First-principles data

formula; space group; case; functional; result
CoAu2CuGe2; C2/m, #12; on the lattice of CoAu2CuSn2; GGA-PBEsol; "mean distance to the nearest neighbour 2.653 Å; mean distance from the Ge site to its 9 nearest neighbours 2.761 Å"
Ni10SnSiSe4; Cmmm, #65; -2.4% uniaxial strain along [001], other dimensions held; r²SCAN+rVV10; "mean distance to the nearest neighbour 2.358 Å; shortest distance from Ni to its first shell of neighbours 2.312 Å; longest distance from Ni to its first shell of neighbours 2.651 Å"
InGaPAs; Cm; +3% uniaxial strain along [001], other dimensions held; r²SCAN; "mean distance to the nearest neighbour 2.465 Å; shortest distance from In to its first shell of neighbours 2.540 Å; longest distance from In to its first shell of neighbours 2.650 Å"
HfCl2 (hafnium dichloride); Fmm2, #42; on the lattice of TiCl2; HSE06+D3; "mean distance to the nearest neighbour 2.535 Å; mean distance from the Hf site to its 6 nearest neighbours 2.535 Å"
Ti3Co2Si3; Cmcm, #63; +2.4% uniaxial strain along [010], other dimensions held; r²SCAN; "mean distance to the nearest neighbour 2.369 Å; shortest distance from Co to its first shell of neighbours 2.217 Å; longest distance from Co to its first shell of neighbours 2.342 Å"
Fe2Pd3Pt2Ni; Amm2, #38; on the lattice of Fe2Co3Pt2Ni; GGA-PBEsol; "mean distance to the nearest neighbour 2.403 Å; mean distance from the Pd site to its 13 nearest neighbours 2.637 Å"
MgIn2SiSe6; R-3, #148; on the lattice of MgLa2SiSe6; r²SCAN; "mean distance to the nearest neighbour 2.599 Å; mean distance from the In site to its 6 nearest neighbours 2.838 Å"
Fe2Co2Al3Si; P4/mmm; +2% uniaxial strain along [001], other dimensions held; GGA-PBEsol; "mean distance to the nearest neighbour 2.417 Å; shortest distance from Fe to its first shell of neighbours 2.436 Å; longest distance from Fe to its first shell of neighbours 2.472 Å"
HfSnPt2Se8; P2/m; +1.5% biaxial strain in the (001) plane, other dimensions held; r²SCAN+rVV10; "mean distance to the nearest neighbour 2.571 Å; shortest distance from Sn to its first shell of neighbours 2.672 Å; longest distance from Sn to its first shell of neighbours 2.717 Å"
Ca2AsH; P4/nmm, #129; on the lattice of Ca2SbH; HSE; "mean distance to the nearest neighbour 2.543 Å; mean distance from the As site to its 14 nearest neighbours 3.385 Å"
ZrTi3Pt4In2Sb2; C2; on the lattice of ZrTi3Ni4In2Sb2; HSE; "mean distance to the nearest neighbour 2.551 Å; mean distance from the Pt site to its 8 nearest neighbours 2.573 Å"
CoFCl; P2_1/m, #11; spins 90° spiral; rev-vdW-DF2; mean distance to the nearest neighbour 2.122 Å
Ti3PbO; Cmcm; on the lattice of Zr3PbO; GGA-PBEsol; "mean distance to the nearest neighbour 2.348 Å; mean distance from the Ti site to its 2 nearest neighbours 2.185 Å"
TlRbLi2Te2; P4mm, #99; on the lattice of CsRbLi2Te2; GGA-PBEsol; "mean distance to the nearest neighbour 3.047 Å; mean distance from the Tl site to its 14 nearest neighbours 3.849 Å"
MnFe2CoNi; Fmm2, #42; +2% uniaxial strain along [010], other dimensions held; GGA-PBEsol; "mean distance to the nearest neighbour 2.406 Å; shortest distance from Fe to its first shell of neighbours 2.399 Å; longest distance from Fe to its first shell of neighbours 2.427 Å"
LuInAl2O6; P4/mmm, #123; on the lattice of LuBiAl2O6; r²SCAN; "mean distance to the nearest neighbour 2.006 Å; mean distance from the In site to its 12 nearest neighbours 2.627 Å"